{"compound": "MgSc₂Ru", "space_group": "P4/mmm, no. 123", "method": "HSE06", "C13 [GPa]": 49.08, "C33 [GPa]": 72.16, "C44 [GPa]": 60.67, "polycrystalline Poisson's ratio ν (Hill average)": 0.239, "polycrystalline longitudinal sound velocity [km/s]": 5.535, "isotropic aggregate V_S [km/s]": 3.243}